Q: What does r2SCAN give for Zn2SnO4 (P4122) with 12.5% of the Zn sites occupied by Zr (3.1×10²¹ cm⁻³) (ordered array of neutral impurities, 4 nearest-neighbor O, pure host's r2SCAN lattice, local symmetry 1, spin-orbit coupling neglected) (remark: not checked against measurements; the host is distorted throughout the cell; another form is close in energy, and other methods may prefer it)?
A: The mean energy of the Zr d level in the conduction band (above the valence band edge) is 5.59 eV, the bottom of the Zr d level in the conduction band (above the valence band edge) is 4.03 eV, the top of the Zr d level in the conduction band (above the valence band edge) is 8.51 eV, the filling of the Zr d level in the conduction band is 0.0 % and the share on Zr of the Zr d level in the conduction band is 44 %.

Q: What does HSE06 on r²SCAN geometries give for MgZnO2 (Pmc21) with Zr on 12.5% of the Zn sites (2.6×10²¹ cm⁻³) (ordered alloy, periodic array of neutral dopants, at the undoped r2SCAN lattice, no spin-orbit coupling) (remark: not checked against measurements; the host is distorted throughout the cell; the valence band edge is ill-defined)?
A: The mean energy of the Zr d level in the conduction band (above the valence band edge) is 6.83 eV, the bottom of the Zr d level in the conduction band (above the valence band edge) is 6.00 eV, the top of the Zr d level in the conduction band (above the valence band edge) is 7.67 eV, the filling of the Zr d level in the conduction band is 0.0 % and the share on Zr of the Zr d level in the conduction band is 57 %.